Computed values

parallel bilayer of BN in Ab Ab stacking, -4% in-plane biaxial strain, sites labeled bottom to top, uppercase for anions and lowercase for cations
functional: DFT (LDA)
remark: not checked against measurements
energy relative to Ab Bc stacking: 22.62 meV per unit cell
interlayer spacing between the facing atomic planes: 3.536 Å